Q: What does r²SCAN+rVV10 give for Ag4Co3ReTe16 in No. 2?
A: The average volume per atom is 24.5 Å³ per atom.

Q: What does DFT-r2SCAN give for Th2Au2In in No. 127?
A: The density is 12.58 g cm⁻³, the formation energy ΔE_cp relative to the most competing phases is -18 meV atom⁻¹, the E_coh is 4.95 eV atom⁻¹ and the total density of states (TDOS) at E_F is 0.70 per eV per atom.

Q: What does DFT-r2SCAN give for PbCe2ThGe4O16 in P1?
A: The bulk modulus is 167 GPa.

Q: What does r²SCAN+rVV10 give for a (100)-oriented CaSnSiO5 surface in No. 15?
A: The γ_surf is 1.00 J m⁻².

Task: estimate the r²SCAN+rVV10 result for Pt9Te7 in No. 160.
Answer: density 12.85 g cm⁻³, formation energy ΔE_cp relative to the most competing phases 99 meV atom⁻¹, E_coh 4.76 eV atom⁻¹ and total density of states (TDOS) at E_F 0.46 per eV per atom

Task: estimate the RPBE result for a (0001)-oriented Mg2AlB5 surface in No. 166 (slab: large).
Answer: E_ads(Cl) from RPBE -1.02 eV, OH adsorption energy using the revised PBE functional of Hammer, Hansen and Nørskov -0.81 eV and ΔE(*Cl) − ΔE(*OH) (GGA-RPBE) -0.21 eV

Q: What does derived from HSE06, and from the study of self-trapping (r²SCAN, with the carrier's self-interaction removed), with any spin-orbit correction give for alpha-MgH2 in P42/mnm?
A: The calculated bandgap with any SOC correction, minus the depth of the hole polaron level is 1.24 eV.

Task: estimate the DFT-r2SCAN result for Cs2Ge2Si2O9 in No. 147.
Answer: ⟨γ⟩_Wulff 0.29 J m⁻², percentage of total facet area from the dominant form in the equilibrium morphology 76 %, flatness of the equilibrium crystal shape 5.58, equilibrium crystal shape (ECS) elongation 1, sphericity of the equilibrium crystal shape 0.58 and E_form (5 nm NP) -2.252 eV atom⁻¹

Q: What does DFT-r2SCAN give for RbTi6N8 in No. 11?
A: The formation energy from the elements is -1.60 eV atom⁻¹.

Task: estimate the DFT-r2SCAN result for Ti4PbC3 in No. 194.
Answer: net magnetic moment μ 0.00 μ_B/atom

Q: What does DFT-PBEsol give for PbV2O6 in No. 12?
A: The modulus of rigidity (G) is 26 GPa and the Young's modulus is 59 GPa.

Task: estimate the DFT-r2SCAN result for Cs2Ba2TiNb2O10 in Cmcm.
Answer: net magnetic moment μ 0.00 μ_B/atom

Q: What does DFT-HSE06 give for SrCa3Lu8O16 in No. 26?
A: The calculated band gap is 5.33 eV.

Q: What does DFT-r2SCAN give for Ir3Sb3Te8 in No. 63?
A: The bulk modulus is 25 GPa.

Q: What does DFT-r2SCAN give for TiMoC2 in No. 160?
A: The density is 6.79 g cm⁻³, the formation energy ΔE_cp relative to the most competing phases is 53 meV atom⁻¹, the E_coh is 6.96 eV atom⁻¹ and the total density of states (TDOS) at E_F is 0.05 per eV per atom.

Q: What does DFT-r2SCAN give for a (001)-oriented Co4Ni5Al surface in No. 65?
A: The γ_surf is 2.49 J m⁻².

Q: What does DFT-PBEsol give for Zr3PS4 in No. 166?
A: The formation energy from the elements is -1.54 eV atom⁻¹.

Q: What does DFT-r2SCAN give for the (10-11) surface of KAg2Au3 in P6/mmm?
A: The adsorption energy of CO calculated with the r²SCAN functional is -0.61 eV.

Task: estimate the r²SCAN+rVV10 result for a (01-2)-oriented Na2InGaGe4N8 surface in No. 1 (remark: from the mean of two faces 0.8 eV apart; a learned potential puts a cut that couldn't be used 0.22 J/m² lower).
Answer: semi-local DFT electron affinity (EA) 3.86 eV and IE (semilocal DFT) 5.79 eV

Q: What does DFT-r2SCAN give for a (011)-oriented LaNiGa surface in No. 14 (no spin)?
A: The γ_surf is 1.16 J m⁻².

Task: estimate the DFT-r2SCAN result for the (31-2) surface of Cr4ZrN5 in C2/m.
Answer: E_vac − E_F 3.52 eV

Q: What does DD-RSH-CAM with spin-orbit coupling give for LiCa3AlAs2S2 in No. 160?
A: The calculated energy by which the lowest direct gap exceeds the band gap with the DD-RSH-CAM functional is 0.34 eV.

Task: estimate the r²SCAN+rVV10 result for the (010) surface of Rb2GeCl4 in P21212.
Answer: E_vac − E_VBM 5.92 eV

Task: estimate the DFT-r2SCAN result for a (0001)-oriented TiNiRh2 surface in No. 194.
Answer: E_vac − E_F 4.81 eV